Simulation summary

r2SCAN+rVV10 gives a C atom (bonded to 2 H, O and C) of intact adsorbed EtOH on hydroxylated m-HfO₂(1̄11) with 2.3 terminal OH, 2.3 bridging OH and 2.3 H₂O per nm² (coverage 0.76 per nm²) a d(C–H) of 1.09 Å, a d(C–O) of 1.44 Å, a r(C-C) of 1.51 Å and a z coordinate relative to the highest non-hydrogen atom of the slab without adsorbate of 1.5 Å.
r2SCAN+rVV10 predicts that a C atom (in C9H21O3Ti; bonded to H, O and 2 C; C-O 1.41 Å, C-C 1.52 Å) of the adsorbed product of the step O-H* + Ti(OiPr)4 → O-Ti(OiPr)3* + iPrOH on OH-terminated β-Ga₂O₃(010) with 5.8 terminal and 5.8 bridging hydroxyls per nm² (coverage 0.73 per nm²) (remark: the product may have lower forms) has a d(C–H) of 1.10 Å and a z coordinate relative to the highest non-hydrogen atom of the slab without adsorbate of 2.7 Å.
r2SCAN+rVV10 predicts that a C atom (in C5H7O2; bonded to H and 2 C) of reacted acetylacetone (enol) (split into C5H7O2 (on Ti) and H (on O)) on bare TiO₂ rutile (110) surface (coverage 0.87 per nm²) (remark: other products may be lower) has a d(C–H) of 1.08 Å, a r(C-C) of 1.40 Å and a z coordinate relative to the highest non-hydrogen atom of the slab without adsorbate of 2.2 Å.
r2SCAN+rVV10 gives a C atom (in C6H14N; bonded to 3 H and C; one of 4 alike) of the adsorbed product of the step SiH3* → SiH2* + H* (earlier: SiH3(NiPr2) dissociates at its bond to NiPr2) on clean (100) surface of TiN (coverage 0.86 per nm²) (remark: the product may have lower forms) a d(C–H) of 1.09 Å, a r(C-C) of 1.53 Å and a z coordinate relative to the highest non-hydrogen atom of the slab without adsorbate of 3.5 Å.
r2SCAN+rVV10 predicts that a C atom (in C7H12NOZr; bonded to H, 2 C and Zr; one of 5 alike) of the adsorbed product of the step O-Zr(C5H5)(NMe2)2* + H2O → O-Zr(C5H5)(NMe2)(OH)* + HNMe2 (earlier: ZrCp(NMe2)3 binds at O-H and loses NMe2 as HNMe2) on amorphous InGaZnO₄ with 6.9 OH groups/nm² (coverage 0.86 per nm²) (remark: one small patch, and a learned potential made the glass; the surface is metastable, as it has a lower form; the product may have lower forms) has a d(C–H) of 1.08 Å, a smallest bonded C–C distance of 1.41 Å, a largest bond length d(C–C) of 1.42 Å, a d(C–Zr) of 2.56 Å and a z coordinate relative to the highest non-hydrogen atom of the slab without adsorbate of 3.1 Å.
r2SCAN+rVV10 gives a C atom (in C4H11NSi; bonded to 3 H and C; 3.3 Å above the adsorbate-free surface's top heavy atom) of reacted SiH3(NEt2) (split into C4H11NSi (on O and Ru) and 2 × H (on Ru)) on O-precovered Ru(0001) (0.25 ML, hcp sites, 2×2) (coverage 0.99 per nm²) (remark: other products may be lower) a d(C–H) of 1.09 Å and a r(C-C) of 1.52 Å.
r2SCAN+rVV10 gives a C atom (bonded to 3 H and Si; one of 3 alike) of intact adsorbed SiMe3Cl on fluorinated ZnO(101̄0) (wurtzite) with F at 11.9 per nm² (coverage 0.75 per nm²) (remark: the surface is metastable, as it has a lower form; at best metastable, as a reacted form is lower; a bond of the surface opens) a d(C–H) of 1.09 Å, a d(C–Si) of 1.85 Å and a z coordinate relative to the highest non-hydrogen atom of the slab without adsorbate of 2.6 Å.
r2SCAN+rVV10 predicts that a C atom (in C5H7O2; bonded to H and 2 C) of reacted acetylacetone (enol) (split into C5H7O2 (on In) and H (on O)) on OH-terminated bixbyite In₂O₃(111) with a bridging OH density of 3.4 nm⁻² (coverage 0.56 per nm²) (remark: other products may be lower) has a d(C–H) of 1.08 Å, a r(C-C) of 1.40 Å and a z coordinate relative to the highest non-hydrogen atom of the slab without adsorbate of 2.1 Å.
r2SCAN+rVV10 gives a C atom (bonded to H, 2 C and La; one of 15 alike) of intact adsorbed LaCp3 on hydroxylated (0001) surface of α-Al₂O₃ with a bridging OH density of 15.3 nm⁻² (coverage 0.73 per nm²) a d(C–H) of 1.08 Å, a r(C-C) of 1.41 Å, a d(C–La) of 2.85 Å and a z coordinate relative to the highest non-hydrogen atom of the slab without adsorbate of 4.3 Å.
r2SCAN+rVV10 gives a C atom (in C9H24HfN3; bonded to 2 H, N and C; one of 3 alike) of the adsorbed product of the step Hf(NEtMe)4 → Hf(NEtMe)3* + NEtMe* on bare α-quartz SiO2(0001), closed by siloxane bridges (coverage 0.70 per nm²) (remark: the product may have lower forms) a d(C–H) of 1.10 Å, a d(C–N) of 1.46 Å, a r(C-C) of 1.53 Å and a z coordinate relative to the highest non-hydrogen atom of the slab without adsorbate of 2.8 Å.